With DFT (r2SCAN), we obtain for Sn$_2$CaSrO$_6$ (Imm2) a lowest zone-center optical phonon frequency (negative if imaginary) of 14.60 cm-1, an ε$_∞$ (isotropic average) of 3.943 and a polarization-averaged long-wavelength refractive index of 1.986.
With PET-OMAD-S (machine-learned potential), we obtain for Pb$_4$SSe$_2$Te (C2/m) a lowest zone-center optical phonon frequency (negative if imaginary) of 35.06 cm-1.